crystal & space group & case & theory & remark & result \\
\hline
SrGa5 & P6/mmm & (10-10) surface, slab thickness = 11.8 Å & r²SCAN & doubtful & density of states within about 0.2 eV of the Fermi energy 0.482 states/eV per atom \\
SrPdZnSn2 & - & (100) surface slab, ≈9-Å-thick layer, indices in the ordered crystal's lattice basis & r²SCAN & doubtful & density of states within about 0.2 eV of the Fermi energy 0.501 states/eV per atom \\
Ta8Pt & Fmmm & (001) surface, slab thickness = 6.8 Å & HSE03 & - & density of states within about 0.2 eV of the Fermi energy 1.232 states/eV per atom \\
VTaC2 & C2/m & (100) surface, 19.4 Å film & HSE06 & - & density of states within about 0.2 eV of the Fermi energy 0.298 states/eV per atom \\
Ti2Cu3Al & Cmmm & (100) surface, slab thickness = 6.2 Å & GGA-PBEsol & - & density of states within about 0.2 eV of the Fermi energy 0.975 states/eV per atom; spin polarisation of the electronic states near the Fermi level 22.04 %; maximum local spin moment 0.640 μ_B \\
Mg6Ga2N & Fm-3m & (111) surface, slab thickness = 14.9 Å & r2SCAN+D3(BJ)+SOC & - & density of states within about 0.2 eV of the Fermi energy 0.429 states/eV per atom \\
Co2BiO6 & P-31m & (11-20) surface, slab thickness = 4.9 Å & LDA & - & density of states within about 0.2 eV of the Fermi energy 0.713 states/eV per atom; spin polarisation of the electronic states near the Fermi level -60.77 %; maximum local spin moment 0.918 μ_B \\
YSc2Te4 & - & (001) film, about 13 Å thick (on the ordered crystal's own axes) & r²SCAN & - & density of states within about 0.2 eV of the Fermi energy 0.546 states/eV per atom \\